FePS3 (space group C2/m), +2.4% biaxial strain in the (001) plane, other dimensions held / rev-vdW-DF2 (remark: not the ground state) / mean distance to the nearest neighbour 2.136 Å / shortest distance from S to its first shell of neighbours 2.048 Å / longest distance from S to its first shell of neighbours 2.082 Å
LaPd2P2 (space group I4/mmm), on the lattice of LaNi2P2 / DFT-PBE / mean distance to the nearest neighbour 2.429 Å / mean distance from the Pd site to its 4 nearest neighbours 2.411 Å
ScAlO3 (space group R32), on the lattice of GaAlO3 / DFT-PBEsol / mean distance to the nearest neighbour 1.873 Å / mean distance from the Sc site to its 6 nearest neighbours 2.036 Å
Li4Ag2ZnSn (space group R3m), on the lattice of Li4Ag2ZnGe / DFT-PBEsol / mean distance to the nearest neighbour 2.622 Å / mean distance from the Sn site to its 8 nearest neighbours 2.724 Å
WVSSe3, two-dimensional structure, on the lattice of WMoSSe3 / DFT-PBEsol / mean distance to the nearest neighbour 2.407 Å / height between the outermost atoms 3.301 Å / mean distance from the V site to its 6 nearest neighbours 2.442 Å
LaAl2B (space group P6_222), +2% uniaxial strain along [11-20], other dimensions held / DFT-PBE / mean distance to the nearest neighbour 2.444 Å / shortest distance from B to its first shell of neighbours 2.211 Å / longest distance from B to its first shell of neighbours 2.227 Å
W3Ge2Si4 (space group C2/m), +3% shear strain between [001] and [010] / DFT-PBEsol / mean distance to the nearest neighbour 2.595 Å / shortest distance from Si to its first shell of neighbours 2.582 Å / longest distance from Si to its first shell of neighbours 2.701 Å
Au3Ga3Se4Te2, two-dimensional structure / DFT-PBE / mean distance to the nearest neighbour 2.512 Å / height between the outermost atoms 6.190 Å / lattice constant a 3.966 Å / lattice constant b 20.98 Å / mean distance from the Au site to its 4 nearest neighbours 2.844 Å